Calculated properties

[ωB97X-D3(BJ)] gaseous BCl2(hmds)⁺, doublet, cation of: (bis(trimethylsilyl)amino)dichloroborane: Hirshfeld charge on the B atom = 0.20 e, Hirshfeld charge on each Cl atom = 0.04 e, Hirshfeld charge on the bis(trimethylsilyl)amido ligand = 0.72 e, Hirshfeld spin population on the B atom = 0.03, Hirshfeld spin population on each Cl atom = 0.05, Hirshfeld spin population on the bis(trimethylsilyl)amido ligand = 0.88